First-principles data

perovskite BaTiO3 with 1 K at Ba sites and 1 Ta at Ti sites among 8 formula units, Cm structure, one quasi-random supercell, no external stress, pseudo-cubic axes a, b, c from shortest to longest by DFT-PBEsol (remark: the same calculation in PBEsol on the r2SCAN+rVV10 structure missed its lab check) => optical permittivity along a 5.84, optical permittivity along b 5.84, optical permittivity along c 5.84
perovskite BaZrO3 with 1 In for Zr and 1 Nb for Zr in 8 formula units, lowest arrangement found, stress-free, space group P-1, pseudocubic axes a ≤ b ≤ c by DFT-PBEsol (remark: the same calculation in PBEsol on the r2SCAN+rVV10 structure missed its lab check; its symmetry isn't settled) => optical permittivity along a 4.97, optical permittivity along b 4.95, optical permittivity along c 5.00
cell of 16 BaO formula units in the NaCl structure with 2 Mg substituting for Ba, Cm structure, one quasi-random supercell, no external stress, pseudo-cubic axes a, b, c from shortest to longest by DFT (LDA) (remark: the same calculation in PBEsol on the r2SCAN+rVV10 structure missed its lab check) => optical permittivity along a 4.24, optical permittivity along b 4.24, optical permittivity along c 4.26
perovskite CaTiO3 with 4 Na for Ca and 4 Ta for Ti in 8 formula units, one quasi-random cell, stress-free, space group P1, pseudocubic axes a ≤ b ≤ c by DFT (LDA) (remark: the same calculation in PBEsol on the r2SCAN+rVV10 structure missed its lab check) => optical permittivity along a 5.70, optical permittivity along b 5.65, optical permittivity along c 5.58
8-formula-unit perovskite BaTiO3 cell containing 1 Al in place of Ti and 1 H on interstitial sites, minimum-energy configuration among those sampled, fully optimized, P1 symmetry, a ≤ b ≤ c in pseudocubic notation by PBEsol on r2SCAN+rVV10 geometries (remark: this method missed its lab check) => optical permittivity along a 5.91, optical permittivity along b 5.64, optical permittivity along c 5.55
(001)-oriented SrTiO3/SrZrO3 perovskite superlattice, 2/2 superlattice, fully relaxed, space group Pmc2₁, pseudocubic axes with a ≤ b by DFT-PBEsol (remark: the same calculation in PBEsol on the r2SCAN+rVV10 structure missed its lab check) => optical permittivity along a 5.03, optical permittivity along b 5.03, optical permittivity along c 5.19
La/V co-substituted anatase TiO2 with 1 La and 1 V on the Ti sublattice per 16 f.u., most stable of the configurations tested, unstressed, P1 space group, axes in the ideal anatase setting with a ≤ b by PBEsol on r2SCAN+rVV10 geometries (remark: this method missed its lab check) => optical permittivity along a 6.60, optical permittivity along b 6.37, optical permittivity along c 6.10
perovskite BaZrO3 with 1 La for Ba and 1 K for Ba in 8 formula units, lowest arrangement found, stress-free, space group P-4m2, pseudocubic axes a ≤ b ≤ c by DFT (LDA) (remark: the same calculation in PBEsol on the r2SCAN+rVV10 structure missed its lab check) => optical permittivity along a 4.90, optical permittivity along b 4.90, optical permittivity along c 4.97
Pb-doped BaTiO3 perovskite (6 Pb replacing Ba per 8 f.u.), one special quasirandom structure relaxed to zero stress, space group P4mm, pseudocubic a ≤ b ≤ c by DFT-PBEsol (remark: the same calculation in PBEsol on the r2SCAN+rVV10 structure missed its lab check) => optical permittivity along a 7.06, optical permittivity along b 7.06, optical permittivity along c 6.43
BaTiO3-based perovskite alloy with 2 La on the Ba sublattice and 2 Ga on the Ti sublattice per 8 formula units, Cm structure, one quasi-random supercell, no external stress, pseudo-cubic axes a, b, c from shortest to longest by PBEsol on r2SCAN+rVV10 geometries (remark: this method missed its lab check) => optical permittivity along a 6.01, optical permittivity along b 5.90, optical permittivity along c 5.90
Sr4Ti3O10:Sn (Ruddlesden-Popper structure, 2 Sn in place of Ti per 2 f.u.), lowest-energy ordering found, relaxed to zero stress, SG P21/c, in-plane axes of the ideal Ruddlesden-Popper cell labeled a ≤ b by DFT (LDA) (remark: the same calculation in PBEsol on the r2SCAN+rVV10 structure missed its lab check; the Ruddlesden-Popper cell can't hold tilts that may lower it; functionals give different space groups) => optical permittivity along a 5.11, optical permittivity along b 5.11, optical permittivity along c 4.93
RP-phase Ca4Ti3O10, P21/c phase under 0% (001) epitaxial strain, Ruddlesden-Popper aristotype axes chosen so that a ≤ b by DFT-PBEsol (remark: the same calculation in PBEsol on the r2SCAN+rVV10 structure missed its lab check; the Ruddlesden-Popper cell can't hold tilts that may lower it) => optical permittivity along a 5.69, optical permittivity along b 5.69, optical permittivity along c 5.49